Task: estimate the r2SCAN result for an O atom (bonded to 3 In and 1 Ga at 1.86 to 2.31 Å) in amorphous In-Ga mixed oxide with a molar In-to-Ga ratio of 2:1 (quenched, defect-free, sample ID 8) (remark: such values missed their lab check; a learned potential made the glass).
Answer: oxygen-17 quadrupolar coupling C_Q -2.61 MHz and quadrupolar asymmetry 0.49

Q: What does r2SCAN give for an O atom (bonded to 3 In and 1 Ga; 2.37 Å from the defect) at interstitial H (charge +1; as a hydroxyl; nearest metals In at 2.4 Å, In at 2.6 Å, Ga at 2.8 Å, In at 2.8 Å and In at 3.0 Å) in amorphous In-Ga mixed oxide with a molar In-to-Ga ratio of 3:1 (remark: not checked against measurements; a learned potential made the glass; includes a lasting rearrangement of the glass; without the cell's charged background, about 0.2 eV higher per unit of positive charge; with the core hole its sign may differ)?
A: The initial-state O 1s core-level shift (CLS) from the mean O binding energy in the defect-free film is 0.00 eV and the O 1s binding energy shift in the initial-state approximation, relative to the same atom without the defect is 0.09 eV.

Q: What does r2SCAN+rVV10 give for O3 adsorbed on α-quartz SiO2(0001) with 9.7 F per nm² (coverage 0.70 per nm², intact) (remark: not checked against measurements)?
A: The adsorption energy, defined as E(adsorbate/surface) − E(surface) − E(free adsorbate) is -0.24 eV.

Q: What does r2SCAN on HSE06 geometries give for an interstitial hydrogen atom adjacent to yttrium on the aluminum site in α-aluminum oxide (R3̄c) (charge 0, spin 1/2, about C1 symmetry, nucleus: H with 2 Al at 1.91 to 2.00 Å and 6 O at 2.00 to 2.11 Å, part of the defect and with the most spin) (remark: this charge is never the stable one)?
A: The ¹H isotropic hyperfine coupling constant is 1439 MHz, the ¹H anisotropic hyperfine constant b (A∥ = a + 2b) is 7.61 MHz and the Voronoi atomic spin population ρ is 0.656 electrons.